First-principles data

BaPtGa (P213) by GGA-PBEsol -> Voigt-Reuss-Hill Poisson ratio ν$_{VRH}$ 0.405, isotropic aggregate V$_P$ 2.948 km s⁻¹, polycrystalline shear wave velocity 1.177 km s⁻¹, Θ$_D$ (elastic) 133.5 K
Al$_3$GaSn$_4$Te$_4$ (Pm) by r2SCAN+D3(BJ) -> ΔH$_f$ -0.2 eV atom⁻¹
WPd$_3$ (I4/mmm), Li replacing Pd (site 2 of 2), 6.67% Li substitution by DFT-LDA -> density of electronic states g(E) within roughly 0.4 eV on either side of the Fermi level 0.692 states/eV per atom
Ba$_2$VSeS$_3$ (P2$_1$) by PET-OMat-S (machine-learned potential) -> G$_{Hill}$ 11.59 GPa, Young's modulus E in the Hill approximation 30.10 GPa, max. Γ phonon freq. (computed cell) 433.5 cm-1, enthalpy of mixing ΔH$_{mix}$ from the P21/m end members Ba$_2$VS$_4$ and Ba$_2$VSe$_4$ 11.13 meV/atom, Voigt-Reuss-Hill Poisson ratio ν$_{VRH}$ 0.299, isotropic aggregate V$_P$ 3.155 km s⁻¹
In$_5$As$_2$Sb$_3$(100) surface (C2/m), 11.9 Å slab by DFT-LDA (remark: doubtful: it includes the strain energy of another functional's geometry) -> surface energy 0.6 J m⁻²
NaAg5As2S8 (Pm) by r2SCAN meta-GGA -> average distance between Ag and its 4 nearest neighbours 2.559 Å, average distance between Na and its 4 nearest neighbours 2.759 Å
TaCo$_2$NiSi$_5$(11-20) surface (P3m1), 5.7 Å slab by GGA-PBEsol -> density of electronic states g(E) within roughly 0.2 eV on either side of the Fermi level 0.558 states/eV per atom
spinel Mg$_2$VO$_4$ by r2SCAN meta-GGA -> ΔH$_f$ -2.8 eV atom⁻¹
Co$_2$AuCuSn$_4$(10-10) surface (P-3m1), 7.0 Å slab by HISS -> calculated band gap 0.0 eV
CaGaAlS4 (C2/c), Zn substituting for Ga, 1 in 6 by GGA-PBEsol -> ΔE$_{sub}$ 1.1 eV
W$_2$Se$_3$Te (P-6m2), neutral W antisite on the Te site, 48-site supercell, all Δμ = 0 relative to the elemental phases by rVV10 -> ΔE$_f$ 4.0 eV
LuCuAl (P31m), neutral Al antisite on the Lu site, 27-site supercell, all Δμ = 0 relative to the elemental phases by AM05 (remark: doubtful: it includes the strain energy of another functional's geometry) -> ΔE$_f$ 1.3 eV
Sc$_6$Cu$_5$Zn(010) surface (Cmmm), 6.8 Å slab by HSE06 hybrid DFT (remark: doubtful) -> density of electronic states g(E) within roughly 0.2 eV on either side of the Fermi level 0.599 states/eV per atom
copper diselenide(11-20) surface (P6$_3$/mmc), 9.5 Å slab by r2SCAN meta-GGA -> nearest-neighbor distance averaged over all atoms 2.373 Å, separation of the film's two opposite outermost atomic planes 7.777 Å, minimum distance between any two atoms 2.313 Å
BaCa$_5$As$_6$ (Amm2) by PET-OMat-S (machine-learned potential) -> polycrystalline shear wave velocity 2.342 km s⁻¹, Θ$_D$ (elastic) 254.1 K
RbNa2SbO4 (I-42m), (100) surface, 11.9 Å film by HSE06 hybrid DFT -> surface energy 0.5 J m⁻²
MgPb2S2Se (P-3m1), neutral Se-on-Pb antisite, 24-atom cell, from the pure elements by HSE06 hybrid DFT (remark: doubtful: it includes the strain energy of another functional's geometry) -> ΔE$_f$ 2.2 eV
TiW$_3$(010) surface (Immm), 8.9 Å slab by DFT-LDA -> workfunction 4.9 eV
Ga3Al3PAs5 (Pmm2) by SOGGA -> calculated largest E$_g$ near the Fermi energy 1.206 eV, calculated E$_{LUMO}$ − E$_{HOMO}$ 1.206 eV
GeSi$_{11}$C$_2$ (R3m), P replacing C (site 1 of 2), 1/6 substitution by HSE06 hybrid DFT -> density of electronic states g(E) within roughly 0.4 eV on either side of the Fermi level 0.086 states/eV per atom
stannite copper cadmium tin selenide (I-42m), Si replacing Sn, 20% Si substitution by TASK -> calculated largest E$_g$ near the Fermi energy 0.650 eV, calculated E$_{LUMO}$ − E$_{HOMO}$ 0.438 eV [measured: undoped Cu2CdSnSe4 (tetragonal, I-42m): band gap = 0.96 eV]
Fe$_2$Al$_3$Si (Fd-3m), Tl replacing Al, 1/12 substitution by r2SCAN meta-GGA -> unit-cell edge length a 10.76 Å, average of the 14 shortest interatomic distances from the doping site 2.860 Å, volumetric strain based on volume per atom 2.574 %
AuCu$_4$In (F-43m) by r2SCAN meta-GGA -> unit-cell edge length a 6.961 Å
BaLaTe$_2$ (R3m), neutral Ba-site vacancy, 28-atom host supercell by GGA-PBEsol -> density of electronic states g(E) within roughly 0.4 eV on either side of the Fermi level 0.512 states/eV per atom
trigonal InNiRbCl6 (P312, #149) by r2SCAN meta-GGA -> calculated band gap 2.8 eV
Pd$_5$CuAl$_6$ (P2/m) by MVS -> density of electronic states g(E) within roughly 0.4 eV on either side of the Fermi level 0.253 states/eV per atom
CsCl-type IrAl, Sn replacing Ir, 1/16 substitution by r2SCAN meta-GGA -> ΔE$_{sub}$ 5.0 eV
AuCu$_5$, slab model of the (10-10) surface, thickness ≈ 12 Å, indexed as {11-20} in the underlying hexagonal cell by r2SCAN meta-GGA -> workfunction 4.4 eV
La4Sb3Bi (I4/mmm), Si substituting for Sb (site 2 of 2), 1 in 12 by vdW-DF3-opt1 -> density of electronic states g(E) within roughly 0.4 eV on either side of the Fermi level 0.381 states/eV per atom
Ba3Ta2O7 (I4/mmm), neutral C interstitial, 24-atom cell by r2SCAN meta-GGA -> density of electronic states g(E) within roughly 0.4 eV on either side of the Fermi level 0.215 states/eV per atom
Y$_5$CuGa$_4$(101) surface (P4/mmm), 13.7 Å slab by HSE06 hybrid DFT (remark: doubtful: it includes the strain energy of another functional's geometry) -> surface energy 1.4 J m⁻²
Co4Pt4Ni (I4/mmm), Ag substituting for Pt, 1 in 12 by PBEsol+DMFT -> largest paramagnetic-state d-shell local moment at long times 1.277 μ_B, highest instantaneous on-site magnetic moment of the d electrons 1.787 μ_B